Li3N (space group P6/mmm) by AFQMC on cohesion (against r2SCAN) => auxiliary-field quantum Monte Carlo correction to the cohesive energy 0.05 eV/atom
AlN (aluminium nitride) by AFQMC on cohesion (against r2SCAN) => auxiliary-field quantum Monte Carlo correction to the cohesive energy 0.03 eV/atom